First-principles data

Crystal & Case & Theory & Remark & Stable charge state at the a-InGaZnO$_4$ VBM [e] & Stable charge state with the Fermi level at the conduction band minimum of a-InGaZnO$_4$ [e] \\
\hline
an O vacancy near the interface of amorphous SiO2 on amorphous InGaZnO4 & 5.6 Å into the amorphous SiO2 from interface 2, at a site bonded to 2 Si & TASK & one site in one model; shallow levels aren't counted & 2 & 0.00 \\
O vacancy with added NH near the interface of amorphous Al$_2$O$_3$ on amorphous InGaZnO$_4$ & 1.5 Å from interface 1 on the amorphous InGaZnO$_4$ side & HSE & one site in one model; shallow levels aren't counted; the passivant doesn't stay bonded at the defect; includes a wider rearrangement of the stack & 4 & 0.00 \\